transition-state theory on r²SCAN+rVV10 predicts that the etch step (*O)3SiF + H2O(g) → (*O)2SiF(OH) + *OH (H2O breaking the Si-O back bond) on amorphous SiO2 with 4.1 OH per nm² (at a site where one Si atom starts bonded to F at 1.58, O at 1.60, O at 1.61, O at 1.64 Å, 1.45 nm² cell) (remark: this method missed its lab check on barriers; a higher saddle may lie on the way; one patch of a glass that a learned potential made; one site of one small amorphous model; the reference surface relaxed to a lower form; the surface is metastable, as it has a lower form) has a log10 of the reaction rate per free site (s⁻¹) from the gas at 1 Torr and 25 °C of -9.5, a log10 of the reaction rate per free site (s⁻¹) from the gas at 1 Torr and 250 °C of -4.9, a log10 of the reaction rate per free site (s⁻¹) from the gas at 1 Torr and 600 °C of -2.3, a base-10 logarithm of the forward rate constant in s⁻¹ at 25 °C, with the adsorbed state as the initial state of -9.5, a base-10 logarithm of the forward rate constant in s⁻¹ at 250 °C, with the adsorbed state as the initial state of -0.3 and a base-10 logarithm of the forward rate constant in s⁻¹ at 600 °C, with the adsorbed state as the initial state of 4.5.